DFT results

According to DFT (r2SCAN), an O atom (bonded to 2 In and 2 Zn; 2.82 Å from the defect) at an O vacancy (charge 0; the missing O was bonded to 1 Ga and 3 Zn; nearest metals Ga at 1.6 Å, Zn at 1.7 Å, Zn at 2.5 Å, Zn at 2.6 Å and Zn at 3.7 Å) in amorphous InGaZnO4 of low density (5.24 g/cm³) (remark: such values missed their lab check; a learned potential made the glass) has a ¹⁷O NMR quadrupolar coupling parameter C_Q of 3.51 MHz and a quadrupolar asymmetry of 0.52.